Computed values

C15 ZrFe₂ in #227
functional: RPBE
calculated electronic band gap: 0.0 eV

NbCo2P in I41/amd
functional: PBE
magnetization M: 0.0 μB per atom

Ba₂GaSbO₆ in #123
functional: SevenNet-l3i5 (machine-learned potential)
lowest zone-centre optic mode frequency (negative when imaginary): 40.93 cm^-1

SnSiO4 in P21
functional: r2SCAN
volume per atom: 18 A^3/atom

gold copper iron arsenide (AuCuFe₂As₂) in #115
functional: PBE
cell length a: 3.517 Å
c-axis length: 7.371 Å
density ρ: 9.509 g/cm³
mean NN distance: 2.491 Å

alpha-lithium aluminium oxide, at p = 3 GPa
functional: PBE
change in cell volume: -2.074 %

Hg₂Zn₅S₆Te in #160, -1% (0001) biaxial strain
functional: Stillinger-Weber (force field)
volume per atom: 22 A^3/atom

β-LaSc3B4O12 in R32
functional: PBEsol
hole conductivity effective mass (directional harmonic mean): 1.583 mₑ

yttrium scandium aluminum nitride (YSc₂AlN₄) in #8, -0.75% (100) biaxial strain
functional: PBEsol
strain energy Es: 1.853 meV per atom
average in-plane stress (σxx + σyy)/2 (tensile > 0): -3.277 GPa

MgPb₂S₂Se in #44, +0.5% (100) biaxial strain
functional: HSE06
calculated Eg^dir: 1.727 eV

TiSi (titanium monosilicide) in #65, +2% (001) biaxial strain
functional: PBE
first-shell Ti bond distance (max.): 2.842 Å
εzz (z normal to the (001) plane): -1.564 %

intermetallic NiAgCu₂ in #119, uniaxial strain ε = -1.2% along [110]
functional: LDA
volume per atom: 12 A^3/atom